Relaxed structures from a DFT study of these cases:
- HfCl4 adsorbed on a full inhibitor layer of butyltrihydroxysilane (bound by Si(nBu)(OH)3 + OH* → SiC4H11O3* + H2O; 4.2 per nm²) on amorphous HfO2 with 6.7 OH per nm²
- the reaction [C4H10O3Si]H* + HfCl4 → [C4H10O3Si]HfCl3* + HCl at a full inhibitor layer of butyltrihydroxysilane (bound by Si(nBu)(OH)3 + OH* → SiC4H11O3* + H2O; 4.2 per nm²) on amorphous HfO2 with 6.7 OH per nm²
- the reaction HfCl4 → HfCl3* + Cl* at a full inhibitor layer of butyltrihydroxysilane (bound by Si(nBu)(OH)3 + OH* → SiC4H11O3* + H2O; 4.2 per nm²) on amorphous HfO2 with 6.7 OH per nm²
- the reaction O-H* + HfCl4 → O-HfCl3* + HCl at a full inhibitor layer of butyltrihydroxysilane (bound by Si(nBu)(OH)3 + OH* → SiC4H11O3* + H2O; 4.2 per nm²) on amorphous HfO2 with 6.7 OH per nm²
- HfCl4 adsorbed on a full inhibitor layer of butyltrihydroxysilane (bound by Si(nBu)(OH)3 + OH* → SiC4H11O3* + H2O; 4.2 per nm²), less one molecule per cell, on amorphous HfO2 with 6.7 OH per nm²
- the reaction HfCl4 → HfCl3* + Cl* at a full inhibitor layer of butyltrihydroxysilane (bound by Si(nBu)(OH)3 + OH* → SiC4H11O3* + H2O; 4.2 per nm²), less one molecule per cell, on amorphous HfO2 with 6.7 OH per nm²
- the reaction O-H* + HfCl4 → O-HfCl3* + HCl at a full inhibitor layer of butyltrihydroxysilane (bound by Si(nBu)(OH)3 + OH* → SiC4H11O3* + H2O; 4.2 per nm²), less one molecule per cell, on amorphous HfO2 with 6.7 OH per nm²
- the reaction [C4H10O3Si]H* + HfCl4 → [C4H10O3Si]HfCl3* + HCl at a full inhibitor layer of butyltrihydroxysilane (bound by Si(nBu)(OH)3 + OH* → SiC4H11O3* + H2O; 4.2 per nm²), less one molecule per cell, on amorphous HfO2 with 6.7 OH per nm²

They can include metastable forms and reference structures, such as a clean host or a free molecule. Learned potentials proposed many of the starting structures, and made any amorphous part.

A slab (C20Cl4H64Hf29O73Si5), relaxed in r2SCAN+rVV10 with the first 49 atoms held:
195
Lattice="11.0452 0 0 -0.3012 10.8186 0 0 0 35" pbc="T T F"
H 3.936 6.808 6
O 4.147 7.473 6.655
H 0.503 1.544 7.021
H 2.618 3.776 7.005
O 1.034 0.885 7.479
O 1.971 3.436 7.627
H 6.892 8.544 7.691
O 1.544 9.102 7.869
O 9.528 8.735 8.066
Hf 3.057 7.979 8.209
H 4.377 10.627 8.22
O 2.018 6.307 8.3
O 4.565 9.685 8.311
O 6.901 8.257 8.61
Hf -0.088 9.996 8.559
O 10.165 4.413 8.75
Hf 2.333 1.742 8.914
O 4.261 1.958 8.916
Hf 1.026 4.792 8.981
H 6.879 6.044 8.958
O 9.872 0.572 9.287
O 6.962 5.309 9.578
O 7.571 2.533 9.751
Hf 8.725 8.243 9.782
O 1.72 0.124 9.932
Hf 5.617 9.168 10.042
O 1.548 3.061 10.13
Hf 8.717 4.309 10.109
O 3.958 7.954 10.117
Hf 5.618 2.347 10.356
O 9.403 6.454 10.389
O 10.53 9.066 10.431
O 5.564 0.263 10.567
Hf 8.797 1.012 10.78
O 7.66 9.826 10.836
O 0.983 5.385 10.872
O 5.046 4.194 10.951
O 6.887 7.56 10.973
O 9.74 2.813 11.216
Hf 6.206 5.764 11.69
O 1.466 8.172 11.661
Hf 0.733 10.249 11.7
Hf -0.152 6.857 11.828
Hf 0.517 3.438 11.92
O 7.726 4.499 11.956
O 4.279 2.079 12.061
O 6.846 1.814 12.203
Hf 3.387 7.977 12.179
O 5.192 9.052 12.168
O 10.038 0.15 12.218
O 1.055 1.48 12.335
O 4.166 6.143 12.358
O 2.884 10.22 12.521
O 10.281 5.045 12.631
Hf 5.222 0.324 12.665
O 9.363 8.101 12.733
Hf 4.003 3.954 12.772
Hf 7.341 8.753 12.763
O 2.038 4.126 13.158
O 6.701 6.943 13.454
Hf 7.443 3.172 13.585
O 5.767 4.341 13.597
O 6.682 10.499 13.616
O 0.51 9.835 13.752
Hf 10.812 1.056 13.931
O 0.355 6.885 13.918
O 8.875 1.741 14.121
O -0.034 3.127 14.132
O 2.894 8.145 14.236
O 3.816 2.883 14.597
Hf 10.192 5.097 14.645
Hf 2.386 10.234 14.587
O 4.495 0.298 14.665
Hf 10.066 8.544 14.664
O 8.164 4.739 14.751
O 7.957 8.776 14.843
O 1.67 1.195 14.996
H 5.603 5.065 15.045
Hf 1.849 3.364 15.113
O 6.623 1.949 15.23
Hf 8.045 0.275 15.287
O 3.204 5.201 15.341
Hf 7.402 6.702 15.332
O 9.706 10.507 15.299
Hf 1.904 6.767 15.351
O 9.4 6.785 15.531
O 0.795 5.045 15.792
O 5.755 5.551 15.917
Hf 4.801 1.899 15.976
O 0.502 8.154 16.182
H 0.716 1.489 16.539
H 8.585 4.064 16.47
H 1.005 8.878 16.618
O 2.339 9.822 16.596
O 0.396 2.379 16.781
O 9.512 4.047 16.769
O 8.859 1.466 16.949
O 2.987 3.186 16.933
Hf 4.129 5.066 17.129
O 3.017 6.926 17.136
O 7.024 7.551 17.116
O 6.77 10.209 17.073
Si 9.914 2.57 17.422
O 4.36 0.718 17.536
O 5.433 3.362 17.52
H 3.283 7.751 17.571
H 6.804 0.125 17.71
H 2.652 2.94 17.804
H 7.793 1.568 18.021
H 9.699 8.668 17.97
Si 7.252 8.862 17.994
Si 2.942 10.468 17.952
H 1.042 0.556 18.366
O 6.977 1.457 18.609
C 8.961 9.035 18.694
O 5.131 6.296 18.802
H 5.633 7.138 18.81
O 3.714 9.236 18.759
H 9.174 10.099 18.849
Si 6.087 2.797 18.921
C 1.875 0.317 19.033
O 3.314 4.733 19.043
H 6.982 4.853 19.065
H 9.362 6.316 19.121
H 5.314 9.15 19.122
C 10.092 2.599 19.262
H 1.087 3.363 19.3
O 6.231 8.825 19.276
O 7.105 3.98 19.45
H 3.264 8.68 19.427
H 2.172 1.268 19.491
H 2.067 6.932 19.539
H 10.3 1.562 19.561
H 10.915 4.562 19.648
H 9.128 2.849 19.714
H 7.728 6.657 19.653
H 0.993 9.161 19.739
C 0.136 3.512 19.822
Si 3.943 5.895 19.944
C 8.781 6.778 19.93
H 4.483 1.355 20.038
C 9.097 8.266 20.02
O 2.816 7.111 20.123
C 1.067 10.186 20.128
C 4.984 2.283 20.324
H 10.112 8.38 20.413
H 0.042 10.458 20.404
H 4.196 3.018 20.498
H 8.431 8.716 20.764
H 8.731 5.014 21.196
C 9.03 6.062 21.25
H 2.961 9.985 21.155
C 0.357 3.284 21.313
H 6.523 1.248 21.434
H 2.415 3.886 21.428
H 6.049 7.421 21.419
C 1.913 10.198 21.394
H 0.597 2.224 21.467
H 5.56 4.966 21.506
H 10.087 6.105 21.529
C 5.79 2.044 21.609
C 4.744 5.692 21.592
H 1.282 5.207 21.711
H 2.206 0.397 21.801
H 10.458 3.475 21.836
H 6.374 2.938 21.862
C 1.465 4.144 21.896
H 8.462 6.534 22.057
C 5.296 7.031 22.112
H 4.497 7.781 22.14
H 1.483 8.189 22.077
Cl 9.19 0.389 22.265
H 4.025 5.284 22.31
C 1.416 9.215 22.445
H 4.379 0.742 22.573
H 0.371 9.412 22.7
C 4.917 1.667 22.802
H 4.151 2.438 22.95
H 1.571 4.006 22.974
H 7.34 8.531 23.282
H 2.002 9.281 23.364
H 6.662 6.116 23.496
C 5.911 6.914 23.503
H 6.484 0.712 23.947
C 6.543 8.22 23.964
H 5.804 9.025 23.99
C 5.721 1.486 24.081
Hf 9.769 1.487 24.206
H 5.138 6.598 24.212
Cl 9.004 3.664 24.271
H 6.226 2.414 24.361
Cl 1.013 1.446 24.475
H 5.095 1.182 24.922
H 6.973 8.131 24.963
Cl 8.873 0.332 25.98

A slab (C20Cl4H64Hf29O73Si5), relaxed in r2SCAN+rVV10 with the first 49 atoms held:
195
Lattice="11.0452 0 0 -0.3012 10.8186 0 0 0 35" pbc="T T F"
H 3.936 6.808 6
O 4.147 7.473 6.655
H 0.503 1.544 7.021
H 2.618 3.776 7.005
O 1.034 0.885 7.479
O 1.971 3.436 7.627
H 6.892 8.544 7.691
O 1.544 9.102 7.869
O 9.528 8.735 8.066
Hf 3.057 7.979 8.209
H 4.377 10.627 8.22
O 2.018 6.307 8.3
O 4.565 9.685 8.311
O 6.901 8.257 8.61
Hf -0.088 9.996 8.559
O 10.165 4.413 8.75
Hf 2.333 1.742 8.914
O 4.261 1.958 8.916
Hf 1.026 4.792 8.981
H 6.879 6.044 8.958
O 9.872 0.572 9.287
O 6.962 5.309 9.578
O 7.571 2.533 9.751
Hf 8.725 8.243 9.782
O 1.72 0.124 9.932
Hf 5.617 9.168 10.042
O 1.548 3.061 10.13
Hf 8.717 4.309 10.109
O 3.958 7.954 10.117
Hf 5.618 2.347 10.356
O 9.403 6.454 10.389
O 10.53 9.066 10.431
O 5.564 0.263 10.567
Hf 8.797 1.012 10.78
O 7.66 9.826 10.836
O 0.983 5.385 10.872
O 5.046 4.194 10.951
O 6.887 7.56 10.973
O 9.74 2.813 11.216
Hf 6.206 5.764 11.69
O 1.466 8.172 11.661
Hf 0.733 10.249 11.7
Hf -0.152 6.857 11.828
Hf 0.517 3.438 11.92
O 7.726 4.499 11.956
O 4.279 2.079 12.061
O 6.846 1.814 12.203
Hf 3.387 7.977 12.179
O 5.192 9.052 12.168
O 10.04 0.152 12.215
O 1.055 1.483 12.34
O 4.169 6.143 12.367
O 2.882 10.218 12.521
O 10.264 5.046 12.595
Hf 5.218 0.322 12.669
O 9.36 8.101 12.73
Hf 4 3.95 12.78
Hf 7.337 8.746 12.767
O 2.032 4.129 13.164
O 6.721 6.923 13.46
Hf 7.441 3.158 13.592
O 5.771 4.334 13.602
O 6.678 10.493 13.614
O 0.505 9.838 13.752
Hf 10.803 1.057 13.935
O 0.352 6.879 13.904
O 8.867 1.728 14.128
O -0.054 3.139 14.122
O 2.88 8.147 14.238
O 3.8 2.887 14.608
Hf 10.204 5.122 14.585
Hf 2.375 10.244 14.591
O 4.481 0.305 14.662
Hf 10.057 8.547 14.665
O 8.214 4.669 14.826
O 7.948 8.766 14.849
O 1.644 1.207 15.013
H 5.58 5.063 15.048
Hf 1.829 3.363 15.127
O 6.612 1.941 15.224
Hf 8.035 0.26 15.297
O 9.698 10.5 15.293
O 3.174 5.193 15.359
Hf 7.398 6.684 15.35
Hf 1.898 6.766 15.356
O 9.395 6.775 15.507
O 0.749 5.044 15.789
O 5.735 5.552 15.914
Hf 4.795 1.906 15.989
O 0.482 8.148 16.178
H 8.603 4.061 16.432
H 0.616 1.527 16.605
H 0.986 8.872 16.613
O 2.315 9.819 16.593
O 0.29 2.426 16.789
O 2.958 3.177 16.947
O 8.836 1.413 16.961
O 9.275 4.042 17.148
O 2.992 6.93 17.13
O 7.018 7.534 17.116
O 6.728 10.176 17.055
Hf 4.114 5.064 17.151
O 4.353 0.702 17.523
Si 9.831 2.536 17.525
O 5.418 3.368 17.514
H 3.264 7.746 17.58
H 6.736 0.092 17.683
H 2.621 2.95 17.821
Si 2.933 10.459 17.945
H 7.742 1.512 17.982
H 9.682 8.67 17.963
Si 7.232 8.849 17.994
H 1.061 0.6 18.376
O 6.91 1.43 18.553
C 8.941 9.036 18.684
O 3.693 9.215 18.75
H 7.743 4.365 18.788
O 5.047 6.319 18.791
H 5.633 7.1 18.833
H 9.147 10.103 18.835
Si 6.11 2.819 18.91
C 1.891 0.33 19.035
O 3.263 4.733 19.043
H 5.294 9.119 19.12
H 9.478 6.332 19.165
O 6.217 8.812 19.276
C 10.077 2.419 19.356
H 1.028 3.279 19.428
O 7.137 3.984 19.436
H 3.229 8.66 19.41
H 2.216 1.266 19.506
H 1.99 6.909 19.549
H 10.365 1.386 19.586
H 7.799 6.587 19.587
H 0.987 9.173 19.72
H 10.799 4.416 19.781
H 9.11 2.565 19.85
C 0.067 3.377 19.947
Si 3.889 5.901 19.943
C 8.823 6.775 19.927
C 9.078 8.275 20.016
H 4.484 1.461 20.06
O 2.743 7.103 20.121
C 1.072 10.194 20.118
C 5.026 2.369 20.341
H 10.08 8.429 20.428
H 0.05 10.471 20.4
H 4.267 3.128 20.532
H 8.382 8.703 20.745
H 8.776 5.033 21.227
H 2.968 9.976 21.151
C 9.026 6.094 21.274
H 6.531 1.261 21.43
C 0.288 3.145 21.438
H 5.922 7.501 21.443
C 1.918 10.185 21.385
H 2.352 3.756 21.524
H 5.546 5.035 21.497
H 0.523 2.085 21.597
C 5.845 2.096 21.611
C 4.694 5.716 21.59
H 10.06 6.192 21.617
H 2.208 0.376 21.812
H 6.479 2.96 21.843
H 1.216 5.067 21.845
H 10.396 3.328 21.974
C 1.405 4.002 22.011
H 8.387 6.555 22.033
H 1.515 8.157 22.039
C 5.171 7.079 22.121
H 4.336 7.791 22.127
H 3.993 5.264 22.3
C 1.407 9.18 22.404
Cl 9.183 0.235 22.489
H 4.366 0.894 22.604
H 0.335 9.333 22.581
C 4.973 1.78 22.821
H 4.264 2.602 22.978
H 1.529 3.846 23.085
H 7.022 8.749 23.331
H 1.927 9.259 23.36
H 6.576 6.28 23.539
C 5.756 7.005 23.527
H 6.479 0.713 23.948
C 6.25 8.364 24.004
H 5.436 9.094 24.017
C 5.789 1.548 24.084
H 4.995 6.62 24.214
H 6.386 2.429 24.332
Hf 9.81 10.707 24.57
Cl 1.075 1.014 24.716
H 5.155 1.321 24.944
H 6.671 8.314 25.01
Cl 10.013 8.459 25.045
Cl 8.71 0.792 26.149

A slab (C20Cl4H64Hf29O73Si5), relaxed in r2SCAN+rVV10 with the first 49 atoms held:
195
Lattice="11.0452 0 0 -0.3012 10.8186 0 0 0 35" pbc="T T F"
H 3.936 6.808 6
O 4.147 7.473 6.655
H 0.503 1.544 7.021
H 2.618 3.776 7.005
O 1.034 0.885 7.479
O 1.971 3.436 7.627
H 6.892 8.544 7.691
O 1.544 9.102 7.869
O 9.528 8.735 8.066
Hf 3.057 7.979 8.209
H 4.377 10.627 8.22
O 2.018 6.307 8.3
O 4.565 9.685 8.311
O 6.901 8.257 8.61
Hf -0.088 9.996 8.559
O 10.165 4.413 8.75
Hf 2.333 1.742 8.914
O 4.261 1.958 8.916
Hf 1.026 4.792 8.981
H 6.879 6.044 8.958
O 9.872 0.572 9.287
O 6.962 5.309 9.578
O 7.571 2.533 9.751
Hf 8.725 8.243 9.782
O 1.72 0.124 9.932
Hf 5.617 9.168 10.042
O 1.548 3.061 10.13
Hf 8.717 4.309 10.109
O 3.958 7.954 10.117
Hf 5.618 2.347 10.356
O 9.403 6.454 10.389
O 10.53 9.066 10.431
O 5.564 0.263 10.567
Hf 8.797 1.012 10.78
O 7.66 9.826 10.836
O 0.983 5.385 10.872
O 5.046 4.194 10.951
O 6.887 7.56 10.973
O 9.74 2.813 11.216
Hf 6.206 5.764 11.69
O 1.466 8.172 11.661
Hf 0.733 10.249 11.7
Hf -0.152 6.857 11.828
Hf 0.517 3.438 11.92
O 7.726 4.499 11.956
O 4.279 2.079 12.061
O 6.846 1.814 12.203
Hf 3.387 7.977 12.179
O 5.192 9.052 12.168
O 10.039 0.15 12.216
O 1.055 1.48 12.333
O 4.166 6.143 12.359
O 2.884 10.22 12.522
O 10.281 5.045 12.631
Hf 5.222 0.324 12.665
O 9.363 8.101 12.733
Hf 4.002 3.953 12.772
Hf 7.341 8.752 12.763
O 2.038 4.126 13.157
O 6.7 6.943 13.453
Hf 7.444 3.173 13.585
O 5.767 4.339 13.596
O 6.683 10.499 13.615
O 0.51 9.835 13.752
Hf 10.812 1.055 13.93
O 0.356 6.884 13.92
O 8.875 1.741 14.12
O -0.034 3.127 14.132
O 2.894 8.144 14.237
O 3.814 2.883 14.597
Hf 10.191 5.097 14.646
Hf 2.385 10.233 14.588
O 4.494 0.298 14.665
O 8.165 4.741 14.748
Hf 10.066 8.543 14.667
O 7.957 8.774 14.843
O 1.669 1.195 14.994
H 5.605 5.058 15.044
Hf 1.849 3.363 15.112
O 6.622 1.95 15.229
Hf 8.045 0.277 15.287
O 3.204 5.199 15.342
Hf 7.4 6.7 15.331
O 9.706 10.507 15.297
Hf 1.906 6.766 15.352
O 9.4 6.785 15.534
O 0.795 5.044 15.792
O 5.756 5.545 15.915
Hf 4.801 1.898 15.976
O 0.507 8.156 16.181
H 0.712 1.484 16.54
H 8.58 4.072 16.503
H 1.008 8.879 16.621
O 2.337 9.828 16.601
O 0.394 2.376 16.781
O 9.514 4.047 16.773
O 8.858 1.466 16.947
O 2.988 3.18 16.932
Hf 4.13 5.063 17.129
O 3.024 6.926 17.136
O 7.005 7.552 17.108
O 6.765 10.209 17.069
Si 9.914 2.567 17.424
O 4.373 0.711 17.533
O 5.433 3.359 17.519
H 3.288 7.75 17.576
H 6.797 0.122 17.708
H 2.651 2.938 17.803
H 9.694 8.647 17.921
H 7.797 1.564 18.024
Si 7.251 8.86 17.986
Si 2.951 10.468 17.955
H 1.076 0.608 18.384
O 6.983 1.457 18.615
C 8.971 9.023 18.656
O 5.14 6.286 18.807
H 5.64 7.129 18.811
O 3.722 9.229 18.756
H 9.196 10.086 18.804
Si 6.092 2.797 18.92
C 1.9 0.329 19.046
O 3.312 4.733 19.042
H 6.942 4.865 19.101
H 9.373 6.3 19.092
H 5.324 9.149 19.128
C 10.091 2.59 19.263
H 1.096 3.326 19.314
O 6.243 8.827 19.278
O 7.118 3.979 19.433
H 3.273 8.681 19.431
H 2.224 1.261 19.526
H 10.287 1.55 19.56
H -0.107 4.543 19.645
H 7.743 6.654 19.626
H 2.075 6.934 19.56
H 9.13 2.848 19.715
H 0.994 9.168 19.718
C 0.143 3.491 19.827
Si 3.95 5.886 19.948
C 8.798 6.77 19.9
H 4.467 1.37 20.03
C 9.125 8.255 19.982
O 2.831 7.109 20.135
C 1.067 10.188 20.121
C 4.987 2.287 20.322
H 10.148 8.361 20.355
H 0.039 10.462 20.382
H 4.212 3.033 20.509
H 8.477 8.711 20.738
H 8.747 5.013 21.176
C 9.047 6.061 21.223
H 2.942 9.961 21.18
C 0.348 3.267 21.321
H 6.485 1.185 21.417
H 6.056 7.398 21.436
C 1.891 10.18 21.402
H 0.572 2.204 21.483
H 2.415 3.839 21.461
H 5.569 4.935 21.493
H 10.104 6.105 21.502
C 5.796 2.017 21.598
C 4.755 5.662 21.591
H 1.296 5.179 21.716
H 2.184 0.377 21.816
H 6.428 2.882 21.839
H 10.446 3.473 21.834
C 1.461 4.115 21.913
H 8.48 6.539 22.027
C 5.312 6.991 22.131
H 1.444 8.168 22.068
H 4.51 7.738 22.185
Cl 9.149 0.406 22.254
H 4.039 5.244 22.305
C 1.365 9.194 22.436
H 4.318 0.804 22.578
H 0.313 9.39 22.661
C 4.922 1.688 22.804
H 4.213 2.508 22.973
H 1.549 3.983 22.993
H 7.316 8.517 23.321
H 1.925 9.26 23.371
H 6.717 6.067 23.468
C 5.946 6.845 23.51
H 6.442 0.617 23.91
C 6.548 8.152 24.009
C 5.738 1.44 24.065
H 5.783 8.929 24.086
Hf 9.728 1.48 24.21
H 5.19 6.486 24.217
H 6.31 2.331 24.341
Cl 8.996 3.668 24.294
Cl 0.971 1.414 24.48
H 5.109 1.175 24.917
H 7.007 8.037 24.992
Cl 8.818 0.311 25.968

A slab (C20H64Hf28O73Si5), relaxed in r2SCAN+rVV10 with the first 49 atoms held:
190
Lattice="11.0452 0 0 -0.3012 10.8186 0 0 0 32.5" pbc="T T F"
H 3.936 6.808 6
O 4.147 7.473 6.655
H 0.503 1.544 7.021
H 2.618 3.776 7.005
O 1.034 0.885 7.479
O 1.971 3.436 7.627
H 6.892 8.544 7.691
O 1.544 9.102 7.869
O 9.528 8.735 8.066
Hf 3.057 7.979 8.209
H 4.377 10.627 8.22
O 2.018 6.307 8.3
O 4.565 9.685 8.312
O 6.901 8.257 8.61
Hf -0.088 9.996 8.559
O 10.165 4.413 8.75
Hf 2.333 1.742 8.914
O 4.261 1.958 8.916
Hf 1.026 4.792 8.981
H 6.879 6.044 8.958
O 9.872 0.572 9.287
O 6.962 5.309 9.578
O 7.571 2.533 9.751
Hf 8.725 8.243 9.782
O 1.72 0.124 9.932
Hf 5.617 9.168 10.042
O 1.548 3.061 10.13
Hf 8.717 4.309 10.109
O 3.958 7.954 10.117
Hf 5.618 2.347 10.356
O 9.403 6.454 10.389
O 10.53 9.066 10.431
O 5.564 0.263 10.567
Hf 8.797 1.012 10.78
O 7.66 9.826 10.836
O 0.983 5.385 10.872
O 5.046 4.194 10.951
O 6.887 7.56 10.973
O 9.74 2.813 11.216
Hf 6.206 5.764 11.69
O 1.466 8.172 11.661
Hf 0.733 10.249 11.7
Hf -0.152 6.857 11.828
Hf 0.517 3.438 11.92
O 7.726 4.499 11.956
O 4.279 2.079 12.061
O 6.846 1.814 12.203
Hf 3.387 7.977 12.179
O 5.192 9.052 12.168
O 10.039 0.149 12.217
O 1.054 1.481 12.334
O 4.165 6.143 12.36
O 2.885 10.221 12.522
O 10.282 5.044 12.633
Hf 5.22 0.324 12.665
O 9.363 8.101 12.734
Hf 4.003 3.953 12.773
Hf 7.341 8.753 12.762
O 2.039 4.123 13.158
O 6.701 6.943 13.454
Hf 7.444 3.173 13.585
O 5.768 4.342 13.597
O 6.684 10.5 13.612
O 0.511 9.835 13.752
Hf 10.814 1.056 13.931
O 0.354 6.885 13.919
O 8.875 1.74 14.113
O -0.035 3.127 14.137
O 2.895 8.146 14.238
O 3.819 2.883 14.599
Hf 10.191 5.097 14.648
Hf 2.386 10.236 14.588
O 4.495 0.298 14.667
Hf 10.066 8.543 14.665
O 8.165 4.739 14.753
O 7.957 8.775 14.843
O 1.671 1.197 14.993
H 5.605 5.059 15.044
Hf 1.851 3.362 15.112
O 6.624 1.951 15.231
Hf 8.047 0.278 15.281
O 3.205 5.2 15.338
Hf 7.399 6.7 15.33
Hf 1.905 6.766 15.348
O 9.707 10.506 15.295
O 9.398 6.785 15.535
O 0.798 5.044 15.791
O 5.754 5.547 15.916
Hf 4.803 1.897 15.98
O 0.508 8.157 16.179
H 8.591 4.074 16.509
H 0.724 1.489 16.568
H 1.007 8.881 16.618
O 2.334 9.837 16.602
O 0.41 2.384 16.798
O 9.526 4.051 16.778
O 8.878 1.471 16.934
O 2.99 3.179 16.93
Hf 4.125 5.064 17.126
O 3.014 6.924 17.135
O 6.993 7.555 17.107
O 6.769 10.217 17.064
Si 9.926 2.572 17.431
O 4.377 0.711 17.542
O 5.43 3.368 17.514
H 3.283 7.75 17.57
H 6.808 0.135 17.702
H 2.648 2.947 17.802
H 9.68 8.598 17.878
H 7.813 1.577 17.983
Si 7.252 8.866 17.977
Si 2.952 10.469 17.957
H 1.039 0.518 18.417
O 6.999 1.479 18.579
C 8.986 9.02 18.616
H 9.243 10.081 18.717
O 5.111 6.298 18.81
H 5.613 7.139 18.812
O 3.716 9.22 18.752
Si 6.124 2.824 18.902
O 3.305 4.718 19.039
H 6.98 4.897 19.03
C 1.907 0.337 19.058
H 9.312 6.307 19.129
H 5.333 9.162 19.129
C 10.074 2.579 19.275
O 6.253 8.847 19.277
H 2.205 1.32 19.443
H 1.084 3.288 19.388
O 7.154 4.018 19.379
H 3.256 8.675 19.42
H 2.035 6.92 19.509
H 10.25 1.533 19.565
H 9.106 2.846 19.707
H -0.111 4.516 19.706
H 7.71 6.734 19.699
C 0.121 3.458 19.881
Si 3.912 5.889 19.941
C 8.776 6.82 19.937
H 1.079 9.227 19.914
C 9.161 8.295 19.962
H 4.607 1.354 20.094
O 2.771 7.095 20.11
C 1.173 10.272 20.236
H 10.202 8.372 20.291
C 5.087 2.303 20.351
H 4.284 3.011 20.566
H 0.166 10.561 20.562
H 8.56 8.802 20.725
H 3.128 10.09 21.139
H 8.706 5.095 21.251
C 9.036 6.135 21.271
H 6.776 1.388 21.354
C 0.284 3.211 21.377
H 5.907 7.514 21.417
C 2.106 10.35 21.437
H 0.442 2.138 21.539
H 2.382 3.685 21.524
H 5.554 5.033 21.523
H 10.101 6.152 21.522
C 5.98 2.106 21.587
C 4.701 5.715 21.597
H 2.456 0.574 21.772
H 6.488 3.046 21.831
H 1.326 5.065 21.819
H 10.392 3.458 21.887
C 1.44 3.99 21.985
H 8.503 6.648 22.076
C 5.17 7.089 22.108
H 4.326 7.789 22.118
H 3.995 5.272 22.307
H 1.642 8.406 22.268
H 4.785 0.639 22.605
C 1.659 9.452 22.582
C 5.219 1.621 22.817
H 0.653 9.719 22.917
H 4.375 2.295 23.006
H 1.522 3.825 23.062
H 7.015 8.803 23.278
H 2.329 9.535 23.44
H 6.606 6.326 23.515
C 5.775 7.039 23.506
H 6.945 0.86 23.886
C 6.256 8.411 23.961
H 5.431 9.127 23.976
C 6.104 1.538 24.053
H 5.029 6.65 24.208
H 6.517 2.519 24.303
H 5.552 1.176 24.922
H 6.689 8.38 24.962
